First-principles data

Q: What does HSE give for a threefold-coordinated As with a dangling bond (bonded to three Ga) near the HfO2/GaAs(110) interface (0.9 Å from interface 1 into the GaAs, whose upper (110) face abuts HfO2) (remark: one site in one model; shallow levels aren't counted)?
A: The q (E_VBM ≤ EF ≤ E_CBM, GaAs) is -1 e.

Task: estimate the r²SCAN result for an As dangling bond (backed by two Ga and one As) near the interface of Al2O3 on As-terminated GaAs(001) (1.2 Å into the GaAs from interface 2, the lower As-terminated (001) face of GaAs against Al2O3) (remark: one site in one model; shallow levels aren't counted).
Answer: q (E_VBM ≤ EF ≤ E_CBM, GaAs) -1 e